Relaxed structures from a DFT study of Mo(acac)3 adsorbed on Mo(110) precovered with 4.6 CH3 per nm²

They can include metastable forms and reference structures, such as a clean host or a free molecule. Learned potentials proposed many of the starting structures, and made any amorphous part.

A slab (C23H45Mo101O6, net moment 0.4 μB), relaxed in rev-vdW-DF2 with the first 50 atoms held:
175
Lattice="13.6343 0 0 -4.5448 12.8545 0 0 0 27.5" pbc="T T F"
Mo 0 0 6
Mo 2.727 0 6
Mo 5.454 0 6
Mo 8.181 0 6
Mo 10.907 0 6
Mo -0.909 2.571 6
Mo 1.818 2.571 6
Mo 4.545 2.571 6
Mo 7.272 2.571 6
Mo 9.998 2.571 6
Mo -1.818 5.142 6
Mo 0.909 5.142 6
Mo 3.636 5.142 6
Mo 6.363 5.142 6
Mo 9.089 5.142 6
Mo -2.727 7.713 6
Mo 0 7.713 6
Mo 2.727 7.713 6
Mo 5.454 7.713 6
Mo 8.181 7.713 6
Mo -3.636 10.284 6
Mo -0.909 10.284 6
Mo 1.818 10.284 6
Mo 4.545 10.284 6
Mo 7.272 10.284 6
Mo 0.909 1.286 8.226
Mo 3.636 1.286 8.226
Mo 6.363 1.286 8.226
Mo 9.089 1.286 8.226
Mo 11.816 1.286 8.226
Mo 0 3.856 8.226
Mo 2.727 3.856 8.226
Mo 5.454 3.856 8.226
Mo 8.181 3.856 8.226
Mo 10.907 3.856 8.226
Mo -0.909 6.427 8.226
Mo 1.818 6.427 8.226
Mo 4.545 6.427 8.226
Mo 7.272 6.427 8.226
Mo 9.999 6.427 8.226
Mo -1.818 8.998 8.226
Mo 0.909 8.998 8.226
Mo 3.636 8.998 8.226
Mo 6.363 8.998 8.226
Mo 9.089 8.998 8.226
Mo -2.727 11.569 8.226
Mo 0 11.569 8.226
Mo 2.727 11.569 8.226
Mo 5.454 11.569 8.226
Mo 8.181 11.569 8.226
Mo 13.627 0.001 10.413
Mo 1.828 2.603 10.435
Mo 10.016 2.569 10.422
Mo 3.65 5.15 10.436
Mo -0.003 7.728 10.435
Mo 2.733 7.701 10.444
Mo 5.421 7.725 10.449
Mo 7.254 10.236 10.423
Mo -0.921 10.285 10.442
Mo 0.906 12.835 10.444
Mo 2.714 0.02 10.451
Mo -0.899 2.563 10.473
Mo 4.542 2.585 10.464
Mo 7.282 2.571 10.452
Mo -1.812 5.147 10.464
Mo 6.344 5.148 10.475
Mo 9.1 5.148 10.467
Mo 0.913 5.15 10.465
Mo 8.176 7.695 10.456
Mo 10.905 7.714 10.492
Mo 1.84 10.287 10.466
Mo 4.532 10.298 10.46
Mo 9.986 10.289 10.453
Mo 6.378 12.845 10.468
Mo 3.653 12.85 10.452
Mo 6.364 1.351 12.548
Mo 0.874 8.942 12.531
Mo 9.128 1.219 12.59
Mo 3.628 1.322 12.649
Mo 8.193 3.751 12.587
Mo 10.929 3.863 12.581
Mo -0.96 6.439 12.642
Mo 1.858 6.404 12.557
Mo 7.267 6.441 12.57
Mo -1.855 9.04 12.629
Mo 6.331 9.003 12.582
Mo 8.102 11.532 12.6
Mo -2.741 11.606 12.64
Mo 0.015 11.594 12.567
Mo 5.42 11.578 12.597
Mo 0.915 1.309 12.651
Mo 11.843 1.307 12.708
Mo 2.733 3.832 12.691
Mo 0.041 3.873 12.671
Mo 5.461 3.887 12.653
Mo 4.54 6.406 12.704
Mo 9.939 6.382 12.729
Mo 3.653 8.98 12.731
Mo 9.089 8.995 12.716
Mo 2.646 11.576 12.743
C 0.738 7.338 14.318
C 6.657 2.879 14.387
C 11.245 5.469 14.374
C 4.437 12.515 14.427
H 4.268 0.741 14.465
C 8.372 5.969 14.544
H 6.64 1.778 14.648
C 2.479 2.148 14.571
H 11.189 4.354 14.598
H -1.312 5.641 14.621
H 0.893 8.405 14.639
H -0.995 9.151 14.567
C 1.245 11.568 14.613
H 9 0.747 14.721
O 1.195 1.607 14.694
H 7.672 3.2 14.739
H 7.283 6.125 14.737
H 5.892 9.099 14.701
C -3.076 9.941 14.656
C 7.976 9.857 14.736
O 7.727 11.223 14.687
O -2.902 11.332 14.73
H 0.12 11.436 14.676
Mo -4.469 12.714 14.654
O 0.151 4.014 14.784
H 1.616 6.803 14.762
C 4.846 5.962 14.87
H -0.139 7.018 14.906
H 3.509 12.126 14.888
O 12.085 1.15 14.996
C 2.484 3.582 14.992
H 8.598 4.971 14.961
C 3.538 9.11 14.965
C 9.278 9.325 14.955
H 5.283 12.055 14.986
H 5.947 3.328 15.105
C 3.559 1.293 15.188
H 10.06 2.618 15.176
H 10.705 5.914 15.225
H 3.801 6.143 15.185
H 8.871 6.705 15.19
H 1.625 10.701 15.173
H 1.429 12.475 15.217
H 5.117 4.976 15.271
C 6.809 9.142 15.349
C -1.887 9.233 15.26
C 1.264 4.18 15.405
H 5.481 6.705 15.376
H 4.128 8.287 15.392
H 2.523 8.987 15.372
H 3.936 10.047 15.383
H 9.328 8.404 15.54
H 3.356 3.875 15.582
H -2.142 8.231 15.626
H 7.063 8.122 15.653
H 3.104 0.474 15.766
H 4.245 1.879 15.816
H -1.485 9.847 16.085
C 11.63 1.529 16.166
C 10.432 2.433 16.195
H 6.457 9.714 16.226
H 10.695 3.4 16.655
C 1.224 4.969 16.688
H 0.388 5.68 16.702
O -4.236 12.527 16.741
H 9.627 1.989 16.802
H 2.17 5.498 16.869
C 12.178 1.141 17.394
H 1.081 4.256 17.519
C 13.253 0.272 17.642
H 11.68 1.556 18.271
C -4.516 12.83 19.061
H 1.084 0.255 19.203
H 9.048 11.747 19.244
H 13.048 0.506 19.797

A slab (C23H45Mo101O6), relaxed in rev-vdW-DF2 with the first 50 atoms held:
175
Lattice="13.6343 0 0 -4.5448 12.8545 0 0 0 27.5" pbc="T T F"
Mo 0 0 6
Mo 2.727 0 6
Mo 5.454 0 6
Mo 8.181 0 6
Mo 10.907 0 6
Mo -0.909 2.571 6
Mo 1.818 2.571 6
Mo 4.545 2.571 6
Mo 7.272 2.571 6
Mo 9.998 2.571 6
Mo -1.818 5.142 6
Mo 0.909 5.142 6
Mo 3.636 5.142 6
Mo 6.363 5.142 6
Mo 9.089 5.142 6
Mo -2.727 7.713 6
Mo 0 7.713 6
Mo 2.727 7.713 6
Mo 5.454 7.713 6
Mo 8.181 7.713 6
Mo -3.636 10.284 6
Mo -0.909 10.284 6
Mo 1.818 10.284 6
Mo 4.545 10.284 6
Mo 7.272 10.284 6
Mo 0.909 1.286 8.226
Mo 3.636 1.286 8.226
Mo 6.363 1.286 8.226
Mo 9.089 1.286 8.226
Mo 11.816 1.286 8.226
Mo 0 3.856 8.226
Mo 2.727 3.856 8.226
Mo 5.454 3.856 8.226
Mo 8.181 3.856 8.226
Mo 10.907 3.856 8.226
Mo -0.909 6.427 8.226
Mo 1.818 6.427 8.226
Mo 4.545 6.427 8.226
Mo 7.272 6.427 8.226
Mo 9.999 6.427 8.226
Mo -1.818 8.998 8.226
Mo 0.909 8.998 8.226
Mo 3.636 8.998 8.226
Mo 6.363 8.998 8.226
Mo 9.089 8.998 8.226
Mo -2.727 11.569 8.226
Mo 0 11.569 8.226
Mo 2.727 11.569 8.226
Mo 5.454 11.569 8.226
Mo 8.181 11.569 8.226
Mo 1.831 2.603 10.438
Mo 10.018 2.564 10.424
Mo 0.916 5.139 10.44
Mo -0.002 7.736 10.43
Mo 2.721 7.715 10.437
Mo 5.426 7.717 10.439
Mo 7.264 10.244 10.422
Mo -0.932 10.294 10.435
Mo 0.904 12.84 10.443
Mo 9.081 12.845 10.435
Mo 3.647 12.852 10.443
Mo 2.718 0.022 10.457
Mo -0.897 2.554 10.48
Mo 4.539 2.585 10.471
Mo 7.274 2.573 10.452
Mo -1.807 5.14 10.452
Mo 3.648 5.147 10.47
Mo 6.356 5.138 10.47
Mo 9.104 5.149 10.46
Mo 8.179 7.7 10.461
Mo 10.896 7.723 10.477
Mo 1.826 10.28 10.471
Mo 4.532 10.292 10.461
Mo 9.981 10.286 10.469
Mo 6.383 12.837 10.474
Mo -0.972 6.398 12.545
Mo 0.895 8.979 12.537
Mo 9.134 1.209 12.585
Mo 0.926 1.309 12.637
Mo 6.365 1.374 12.555
Mo 8.2 3.759 12.582
Mo 10.916 3.863 12.594
Mo 4.58 6.363 12.622
Mo 1.847 6.476 12.57
Mo 7.315 6.458 12.603
Mo -1.837 9.016 12.643
Mo 6.324 8.955 12.558
Mo 8.103 11.479 12.649
Mo -2.71 11.612 12.64
Mo 0.051 11.598 12.583
Mo 5.422 11.575 12.576
Mo 3.646 1.336 12.652
Mo 11.853 1.292 12.715
Mo 0.038 3.881 12.677
Mo 2.704 3.854 12.703
Mo 5.496 3.908 12.732
Mo 9.945 6.373 12.729
Mo 3.659 8.966 12.7
Mo 9.113 8.993 12.718
Mo 2.667 11.597 12.715
C 11.335 5.532 14.347
C 6.811 2.872 14.403
C 1.891 8.096 14.38
H 4.275 0.747 14.498
H -1.224 5.89 14.522
H -0.996 8.734 14.469
C 4.513 12.507 14.452
H 6.823 1.753 14.602
C 2.491 2.154 14.597
H 7.887 3.167 14.623
H 11.441 4.429 14.585
C 8.351 6.213 14.613
C 4.998 8.965 14.554
H 6.132 9.041 14.591
C -2.971 9.912 14.591
C 1.324 11.555 14.629
H 9.07 0.745 14.724
O 1.219 1.579 14.672
O 0.091 3.901 14.746
C 5.022 5.522 14.658
H 1.903 7.001 14.658
O -2.81 11.318 14.715
H 0.209 11.391 14.721
Mo -4.405 12.683 14.652
H 2.817 8.501 14.835
H 7.489 6.866 14.88
O 7.802 11.192 14.93
H 3.609 12.104 14.943
O 12.148 1.133 14.989
C 2.44 3.566 15.036
H 4.901 4.474 14.974
H 4.073 5.993 14.993
H 1.062 8.522 14.981
H 5.395 12.085 14.982
H 8.256 5.243 15.124
H 9.195 6.748 15.063
C 9.384 9.365 15.091
H 4.673 9.855 15.121
C 3.584 1.317 15.219
H 10.201 2.698 15.164
H 5.86 5.939 15.23
H 10.83 5.92 15.246
H 4.815 8.073 15.175
C -1.774 9.187 15.188
H 1.746 10.693 15.174
H 1.508 12.466 15.224
H 6.265 3.266 15.275
C 1.224 4.227 15.294
C 8.214 10.032 15.441
H 3.283 3.909 15.635
H 9.507 8.433 15.647
H 3.137 0.515 15.829
H 4.276 1.924 15.82
H -2.08 8.333 15.809
H -1.185 9.898 15.786
H 0.477 6.096 16.092
C 11.745 1.572 16.153
C 10.545 2.472 16.186
C 1.146 5.271 16.377
C 7.416 9.547 16.619
H 6.379 9.896 16.581
H 9.721 1.996 16.743
H 10.787 3.417 16.698
H 2.133 5.666 16.654
H 7.439 8.452 16.716
O -4.111 12.568 16.743
H 0.707 4.785 17.267
C 12.342 1.239 17.378
H 7.884 9.975 17.524
C 13.417 0.375 17.631
H 11.884 1.706 18.25
C 0.253 0.165 19.048
H 1.303 0.488 19.136
H 9.319 11.946 19.29
H 13.282 0.714 19.779
